{"compound": "amorphous oxide with a metal composition of In:Ga:Zn = 5:1:6", "system": "Zn atom (bonded to 4 O; 3.74 Å from the defect) at an O vacancy with one H 2.7 Å away (charge -1; as H on metal; the missing O was bonded to 1 In, 1 Ga and 1 Zn; the metals nearest to the vacant site are Ga at 1.6 Å, Zn at 1.7 Å, In at 2.3 Å, Zn at 3.2 Å and Zn at 3.7 Å)", "method": "HSE06 on r²SCAN geometries", "remark": "such values missed their lab check; a learned potential made the glass; it may ionize in a larger cell; metals trap two of the electrons, and in HSE06 such forms are almost never as stable as charge +1", "quadrupole coupling C_Q of ⁶⁷Zn [MHz]": 29.0}
{"compound": "amorphous In-Ga-Zn oxide (In:Ga:Zn = 1:2:1)", "system": "Zn atom (bonded to 4 O; to 5 O without the defect; 3.66 Å from the defect) at an O vacancy holding one H (charge -1; as H on metal; the missing O was bonded to 1 In and 2 Ga; nearest metals Ga at 1.9 Å, Ga at 1.9 Å, Zn at 3.0 Å, Ga at 3.1 Å and Ga at 3.2 Å)", "method": "r²SCAN", "remark": "such values missed their lab check; a learned potential made the glass; it may ionize in a larger cell; metals trap two of the electrons, and in HSE06 such forms are almost never as stable as charge +1; includes a lasting rearrangement of the glass", "quadrupole coupling C_Q of ⁶⁷Zn [MHz]": -19.3, "field-gradient asymmetry η": 0.51}
{"compound": "amorphous gallium-zinc oxide (1:5 Ga:Zn)", "system": "Zn atom (bonded to 4 O; 3.12 Å from the defect) at an O vacancy holding one H (charge -1; as H on metal; the missing O was bonded to 5 Zn; nearest metals Zn at 2.0 Å, Zn at 2.0 Å, Zn at 2.2 Å, Zn at 2.4 Å and Zn at 2.5 Å)", "method": "LAK on r²SCAN geometries", "remark": "such values missed their lab check; a learned potential made the glass; it may ionize in a larger cell; metals trap two of the electrons, and in HSE06 such forms are almost never as stable as charge +1", "quadrupole coupling C_Q of ⁶⁷Zn [MHz]": 22.0}
{"compound": "amorphous Ga-Zn oxide (Ga:Zn = 2:1)", "system": "Zn atom (bonded to 4 O; 3.09 Å from the defect) at interstitial H (charge +1; as a hydroxyl; nearest metals Ga at 2.3 Å, Zn at 2.6 Å, Zn at 2.6 Å, Ga at 3.1 Å and Zn at 3.1 Å)", "method": "LAK on r²SCAN geometries", "remark": "such values missed their lab check; a learned potential made the glass", "quadrupole coupling C_Q of ⁶⁷Zn [MHz]": -23.7}
{"compound": "amorphous oxide with a metal composition of In:Ga:Zn = 10:1:1", "system": "Zn atom (bonded to 5 O; 3.24 Å from the defect) at interstitial H (charge -1; as a hydroxyl; nearest metals Ga at 2.4 Å, In at 2.6 Å, In at 2.7 Å, In at 2.7 Å and In at 3.2 Å)", "method": "r²SCAN", "remark": "such values missed their lab check; a learned potential made the glass; metals trap two of the electrons, and in HSE06 such forms are almost never as stable as charge +1; includes a lasting rearrangement of the glass", "quadrupole coupling C_Q of ⁶⁷Zn [MHz]": 32.8, "field-gradient asymmetry η": 0.01}
{"compound": "amorphous indium-zinc oxide (1:5 In:Zn)", "system": "Zn atom (bonded to 4 O at 1.90 to 2.04 Å), defect-free, melt-quenched sample 6", "method": "HSE06 on r²SCAN geometries", "remark": "such values missed their lab check; a learned potential made the glass", "quadrupole coupling C_Q of ⁶⁷Zn [MHz]": 19.9}
{"compound": "amorphous oxide with a metal composition of In:Ga:Zn = 2:1:1", "system": "Zn atom (bonded to 5 O and 1 H; to 5 O without the defect; 2.12 Å from the defect) at an O vacancy with one H 2.1 Å away (charge -1; as H on metal; the missing O was bonded to 2 Ga and 1 Zn; the metals nearest to the vacant site are Ga at 1.6 Å, Zn at 1.9 Å, Ga at 1.9 Å, Ga at 2.7 Å and Zn at 3.4 Å)", "method": "LAK on r²SCAN geometries", "remark": "such values missed their lab check; a learned potential made the glass; it may ionize in a larger cell; metals trap two of the electrons, and in HSE06 such forms are almost never as stable as charge +1", "quadrupole coupling C_Q of ⁶⁷Zn [MHz]": 14.9}
{"compound": "amorphous indium-zinc oxide (1:2 In:Zn)", "system": "Zn atom (bonded to 4 O; 2.69 Å from the defect) at interstitial H (charge +1; as a hydroxyl; nearest metals Zn at 2.3 Å, Zn at 2.4 Å, Zn at 2.5 Å, In at 2.6 Å and Zn at 2.7 Å)", "method": "r²SCAN", "remark": "such values missed their lab check; a learned potential made the glass; includes a lasting rearrangement of the glass", "quadrupole coupling C_Q of ⁶⁷Zn [MHz]": 9.5, "field-gradient asymmetry η": 0.76}